DFT results

- Mo3W4N7 (space group No. 187), +1.2% biaxial strain in the (11-20) plane: CHGNet 0.3.0 (machine-learned potential) volume 10.4 Å³ per atom
- Sc2InN3 (space group No. 164), +0.8% biaxial strain in the (0001) plane: GGA-PBE volume 12.1 Å³ per atom